Computed values

Formula	Space group	Method	Remark	E_f [eV atom⁻¹]
CaGa4	I4/mmm, #139	PBEsol	-	-0.39
MgNi2Al	P4/mmm, #123	r2SCAN	-	-0.40
Cs2AgTlCl2F4	I4/mmm	PBEsol	-	-1.78
K2HgSiS3Se	Cm, #8	PBEsol+D3	-	-0.93
AuBi3O6	P2/m	LAK	doubtful: it includes the strain energy of another functional's geometry	-1.09
ZrNbRu2	P4/mmm, #123	PBEsol	-	-0.39
BaAg2AuZn	I4mm, #107	r²SCAN+rVV10	-	-0.33
Hf2PtSe6	P-3m1, #164	SCAN	doubtful: it includes the strain energy of another functional's geometry	-1.16
Ru6AlSi	P4/mmm, #123	PBEsol	-	0.03
SnGe2Pb2	Cm	HSE06	-	0.20
Ta2V3Fe	R-3m, #166	MS-PBEl	-	-0.18
Y4ZrTiZn6	C2/m, #12	SevenNet-l3i5 (machine-learned potential)	-	-0.29